{"compound": "InMgNi", "space_group": "Pnma", "method": "HSE03", "DOS within ~0.4 eV of EF [states/eV per atom]": 0.390}
{"compound": "YLu5Ru4Ni2", "space_group": "I4/mmm", "method": "HISS", "DOS within ~0.4 eV of EF [states/eV per atom]": 0.356, "enthalpy of mixing ΔH_mix from the P4/mmm end members Y3Ru2Ni and Lu3Ru2Ni [meV per atom]": 3.220}
{"compound": "Mg2WRh3", "space_group": "P4/mmm", "method": "optB88-vdW", "DOS within ~0.4 eV of EF [states/eV per atom]": 0.621}
{"compound": "MoS2Te2W", "space_group": "P2_1/m", "method": "r2SCAN+rVV10", "DOS within ~0.4 eV of EF [states/eV per atom]": 0.288}
{"compound": "LaP2Pd4", "space_group": "P4_2/mnm", "system": "neutral phosphorus-on-palladium antisite defect (PPd), 28 atoms/cell", "method": "PBEsol", "DOS within ~0.4 eV of EF [states/eV per atom]": 0.553}
{"compound": "Mo10Ta", "space_group": "C2/m", "system": "neutral molybdenum vacancy (VMo) (site 4 of 5), 33 atoms/cell", "method": "HSE06", "DOS within ~0.4 eV of EF [states/eV per atom]": 0.486}
{"compound": "CoSn2 (cobalt distannide)", "space_group": "I4/mcm", "system": "lead-on-tin substitution (PbSn), 1 of 16 replaced", "method": "MVS", "DOS within ~0.4 eV of EF [states/eV per atom]": 0.504}
{"compound": "GePtSn", "space_group": "F-43m", "system": "neutral germanium vacancy (VGe), 24 atoms/cell", "method": "MS-B86bl", "DOS within ~0.4 eV of EF [states/eV per atom]": 0.347}
{"compound": "GaPPd5", "space_group": "P4/mmm", "method": "PBEsol", "DOS within ~0.4 eV of EF [states/eV per atom]": 0.177}
{"compound": "NiPd2Sc", "space_group": "P4/mmm", "system": "neutral palladium-on-scandium antisite defect (PdSc), 32 atoms/cell", "method": "HSE06", "remark": "doubtful: the cells may be in different spin or electronic states, so their differences needn't come from the stated change", "DOS within ~0.4 eV of EF [states/eV per atom]": 0.238, "spin polarization near the Fermi level [%]": -26.29, "net spin magnetisation per cell [Bohr magnetons]": 7.002, "maximum atom-resolved spin moment [Bohr magnetons]": 0.949}
{"compound": "MoCo4Pt", "space_group": "F-43m", "method": "WC", "remark": "doubtful", "DOS within ~0.4 eV of EF [states/eV per atom]": 1.481, "spin polarization near the Fermi level [%]": -46.79, "maximum atom-resolved spin moment [Bohr magnetons]": 1.212}
{"compound": "GeIrSr2", "space_group": "Amm2", "system": "neutral strontium vacancy (VSr) (next to 4 Ge and 3 Ir), 32 atoms/cell", "method": "r2SCAN", "DOS within ~0.4 eV of EF [states/eV per atom]": 0.520}
{"compound": "Nb3S4", "space_group": "P6_3/m", "system": "tin-on-niobium substitution (SnNb), 1 of 12 replaced", "method": "HISS", "DOS within ~0.4 eV of EF [states/eV per atom]": 0.201}
{"compound": "Bi2SnZr6", "space_group": "P31m", "system": "neutral zirconium vacancy (VZr) (11-fold site), 27 atoms/cell", "method": "r2SCAN", "DOS within ~0.4 eV of EF [states/eV per atom]": 0.510}
{"compound": "Nb2S", "space_group": "C2/m", "method": "r2SCAN", "DOS within ~0.4 eV of EF [states/eV per atom]": 0.542}
{"compound": "NiPt2Ti3", "space_group": "P2_1/m", "method": "r2SCAN", "remark": "doubtful: it relaxed to a cell whose proportions differ from the given one's by over 8%", "DOS within ~0.4 eV of EF [states/eV per atom]": 0.770}
{"compound": "O4TiV", "space_group": "I4_1md", "system": "nitrogen-on-oxygen substitution (N_O) (next to 1 Ti and 2 V), 1 of 24 replaced", "method": "r2SCAN", "DOS within ~0.4 eV of EF [states/eV per atom]": 0.234, "spin polarization near the Fermi level [%]": 99.06, "net spin magnetisation per cell [Bohr magnetons]": 5, "maximum atom-resolved spin moment [Bohr magnetons]": 0.869}
{"compound": "AlCNbZr", "space_group": "P6_3mc", "system": "germanium-on-aluminum substitution (GeAl), 1 of 8 replaced", "method": "r2SCAN", "DOS within ~0.4 eV of EF [states/eV per atom]": 0.336}
{"compound": "ZrTa2MoS8", "space_group": "Pmm2", "method": "HSE06", "DOS within ~0.4 eV of EF [states/eV per atom]": 0.191, "spin polarization near the Fermi level [%]": 33.74, "maximum atom-resolved spin moment [Bohr magnetons]": 0.361}
{"compound": "As3B2In3P2", "space_group": "Cm", "system": "antimony-on-phosphorus substitution (SbP) (3-fold site), 1 of 6 replaced", "method": "r2SCAN", "DOS within ~0.4 eV of EF [states/eV per atom]": 0.029}
{"compound": "D019 MoCo3", "space_group": "P63/mmc", "system": "Cu substituting for Mo, 16.7% Cu", "method": "HSE06", "remark": "doubtful: the cell isn't fully relaxed", "DOS within ~0.4 eV of EF [states/eV per atom]": 0.474, "spin polarization near the Fermi level [%]": 3.70, "net spin magnetisation per cell [Bohr magnetons]": 36.72, "maximum atom-resolved spin moment [Bohr magnetons]": 2.151}
{"compound": "AgAuIn", "space_group": "I4mm", "method": "PBEsol", "DOS within ~0.4 eV of EF [states/eV per atom]": 0.280, "second-order elastic constant C11 [GPa]": 109.0, "second-order elastic constant C12 [GPa]": 89.85, "second-order elastic constant C13 [GPa]": 104.0, "second-order elastic constant C33 [GPa]": 101.6, "second-order elastic constant C44 [GPa]": 29.00}
{"compound": "GeSi7C7Sn", "space_group": "P3m1", "system": "In substituting for Si (site 4 of 7), 1 in 21", "method": "LDA", "DOS within ~0.4 eV of EF [states/eV per atom]": 0.076}
{"compound": "Ga4SrY", "space_group": "I-4m2", "system": "lanthanum-on-strontium substitution (LaSr), 1 of 5 replaced", "method": "r2SCAN+SOC", "DOS within ~0.4 eV of EF [states/eV per atom]": 0.509}